compound & symmetry & case & functional & energy distance from the anion vacancy's deepest charge transition level to the closer band edge with the DD-RSH-CAM hybrid functional [eV] & donor level below the CBM (DD-RSH-CAM) [eV] \\
\hline
ordered Hg0.5Cd0.5Te & P-4m2 & vacancy on the tellurium sublattice (V_Te) & the study of a defect in DD-RSH-CAM (with r2SCAN+rVV10's lattice and size correction) & 0.36 & 0.36 \\